Calculated properties

Calculations on V4NbB6 in #65 with DFT-r2SCAN yield an incompressibility of 289 GPa.
With r2SCAN + spin-orbit coupling, we obtain for Ca3Cu2Zn2As4 in P-3m1 a spin splitting of the valence band of 0.00 meV, a valence-band spin-splitting constant of 0.00 eV Å, a spin splitting of the conduction band of 0.00 meV and a SOC-induced spin-splitting parameter α (conduction band) of 0.00 eV Å.
With DFT-r2SCAN, we obtain for Ni4CaP3 in #123 a V/N of 13.2 A^3/atom.
Calculations on Cr2RhIr in Cmmm with DFT-r2SCAN yield a ħω_p (intraband, unscreened) of 5.21 eV, a minimum unscreened plasma energy over polarizations of 5.02 eV, a lowest-energy plasmon of 11.20 eV, a −ε′/ε″ (633 nm) of 0.29, a solar absorptance of an opaque sample of 33 % and a fraction of daylight transmitted by a 10-nm-thick film of 17 %.
With DFT-r2SCAN, we obtain for GaRh4Sc3 in #166 a CIE L* of 72, a CIE a* of 4, a b* value of 10 and a chroma (C*ab) of 10.
Calculations on CaB12 in Fm-3m with DFT-r2SCAN yield a B 2p electron count per atom (filled states) of 2.4 and an occupied B 2p band center relative to the Fermi level of -4.34 eV.
With r2SCAN+U, we obtain for V2Ni2SrO8 in #148 an elastic tensor component C15 of 6.4 GPa.
With r2SCAN+rVV10, we obtain for CaTe2 in #205 an electron DOS effective mass of 7.9 m_0, an effective density of states at the conduction band edge at 300 K of 5.6e+20 cm^-3, an energy of the next conduction band above the lowest one of 0.00 eV, a hole effective mass mh* of 1.3 m_0, a m*_DOS,h of 6.6 m_0 and an effective density of states at the valence band edge at 300 K of 4.3e+20 cm^-3.
Calculations on Ag5SbS6 in C2/m with DFT-r2SCAN yield a mean Ag Bader volume of 17.8 Å^3, a mean Sb Bader volume of 15.4 Å^3 and a mean S Bader volume of 21.4 Å^3.
With DFT-r2SCAN, we obtain for Ni2FeCr in #123 a Cr 3d electron count per atom (filled states) of 5.1, an occupied Cr 3d band center relative to the Fermi level of -2.29 eV, a Fe 3d electron count per atom (filled states) of 6.7, an occupied Fe 3d band center relative to the Fermi level of -3.06 eV, a Ni 3d electron count per atom (filled states) of 8.8 and an occupied Ni 3d band center relative to the Fermi level of -2.32 eV.
Calculations on Zn3Pt4PdLa2 in #115 with DFT-r2SCAN yield a dNN(Pt–Zn) of 2.48 Å, a dNN(Pd–Pt) of 2.70 Å and a dNN(La–Pt) of 3.10 Å.
Calculations on WK3Rb2O6 in #12 with DFT-r2SCAN yield a local magnetic moment on W of -0.04 μB.
With DFT-r2SCAN, we obtain for ZnIrLa3 in #69 a La 5d electron count per atom (filled states) of 2.4, an occupied La 5d band center relative to the Fermi level of -1.88 eV, a La 4f electron count per atom (filled states) of 0.2, an occupied La 4f band center relative to the Fermi level of -1.68 eV, an Ir 5d electron count per atom (filled states) of 8.0 and an occupied Ir 5d band center relative to the Fermi level of -2.80 eV.
With DFT-r2SCAN, we obtain for Au3BaSi2 in #12 a resistivity–mean free path product along the worst axis of 37.7 ×10⁻¹⁶ Ω m².
Calculations on YMg2Au4In in R-3m with DFT-r2SCAN yield an incompressibility of 82 GPa.
With r2SCAN+U, we obtain for LiPuO2(PO4) in P-1 a ΔHf of -2.65 eV per atom.
With r2SCAN+rVV10, we obtain for La8Sb3Te4Se in #166 an occupied Se 4p band center relative to the Fermi level of -4.31 eV.
With r2SCAN+rVV10, we obtain for MoMgPoO6 in #18 a dNN(Mo–O) of 1.73 Å, a dNN(Po–O) of 2.01 Å and a dNN(Mg–O) of 2.05 Å.
With DFT-r2SCAN, we obtain for AuCuCa4 in #15 a reflectance at 450 nm of 59 %, a reflectance at 550 nm of 68 %, a reflectance at 633 nm of 67 % and a reflectance at 650 nm of 68 %.
With r2SCAN+rVV10, we obtain for KBa2PaSe5 in Immm an electron DOS effective mass of 9.0 m_0, an effective density of states at the conduction band edge at 300 K of 6.7e+20 cm^-3, an energy of the next conduction band above the lowest one of 0.00 eV, a hole effective mass mh* of 1.1 m_0, a m*_DOS,h of 2.6 m_0 and an effective density of states at the valence band edge at 300 K of 1.1e+20 cm^-3.
With r2SCAN+rVV10, we obtain for Ba4GeSeBr2 in #10 a C_abs/V of a small sphere in water (400–700 nm) of 12 μm²/μm³ and a C_abs/V of a small sphere in water (700–1350 nm) of 6.0 μm²/μm³.
With r2SCAN+rVV10 shifted to the HSE06 gap, we obtain for TcHgTl2Cl8 in #2 a 589 nm refractive index along an indicatrix axis inclined at 43° to a of 2.07, a principal index of refraction at λ = 589 nm with vibration direction 24° from c of 2.10 and a refractive index n at 33° from [010] (λ = 589 nm) of 2.20.
Calculations on TlNaP2O6 in #15 with r2SCAN shifted to the HSE06 gap yield a long-wavelength refractive index of 1.70, an ion-clamped dielectric constant of 2.88, a refractive index at a wavelength of 589 nm of 1.72, a zero-frequency electronic birefringence Δn(0) of 0.026, a 589 nm birefringence of 0.026 and an Abbe coefficient of 40.
Calculations on Bi2CuO4 in I4/mmm with DFT-r2SCAN yield a CBM effective mass of 0.80 m_0.
Calculations on Ni3TaMg2Sb3 in #9 with DFT-r2SCAN yield a hydrostatic pressure coefficient of the energy gap of 6.5 meV/GPa, a computed change in band gap per unit volumetric strain of -0.72 eV, a computed aV (lowest direct gap) of 0.14 eV and a bulk modulus of elasticity of 112 GPa.
Calculations on IrLaGeO in #129 with DFT-r2SCAN yield an interband imaginary permittivity ε″ at 3 eV of 9.1 and an interband imaginary permittivity ε″ at 5 eV of 5.4.
With DFT-r2SCAN, we obtain for Ti3NiS6 in #148 a d ln M/d ln V of 4.01 and a bulk modulus of elasticity of 67.1 GPa.
Calculations on C16H16I2O14Zn2 in #5 with r2SCAN+rVV10 yield a Zn 3d electron count per atom (filled states) of 10, a VBM-referenced center of mass of the occupied Zn 3d partial DOS of -4.02 eV, a H 1s electron count per atom (filled states) of 0.4, a VBM-referenced center of mass of the occupied H 1s partial DOS of -6.68 eV, a C 2p electron count per atom (filled states) of 2.5 and a VBM-referenced center of mass of the occupied C 2p partial DOS of -4.92 eV.
With DFT-r2SCAN, we obtain for Au3Sc2La in #123 a width of the hyperbolic region of 0.00 eV and an interband ε2 averaged over 800–2500 nm of 33.
With r2SCAN+rVV10 shifted to the HSE06 gap, we obtain for C11H9Cl2N3O in P-1 an absorption threshold for vertical transitions at α = 1 μm⁻¹ of 4.51 eV, a computed absorption threshold measured from the band-gap energy of 0.10 eV, an absorption threshold for vertical transitions at α = 10 μm⁻¹ of 4.71 eV, an α_direct at λ = 589 nm of 0.00 per μm and an ideal solar cell efficiency for a 0.5 μm thick absorber with direct absorption only of 0.0 %.
With DFT-r2SCAN, we obtain for AuPtRhTi in #119 a V/N of 15.3 A^3/atom.
With r2SCAN + spin-orbit coupling, we obtain for KCs2P in #194 a spin splitting of the valence band of 0.00 meV, a valence-band spin-splitting constant of 0.00 eV Å, a spin splitting of the conduction band of 0.00 meV and a SOC-induced spin-splitting parameter α (conduction band) of 0.00 eV Å.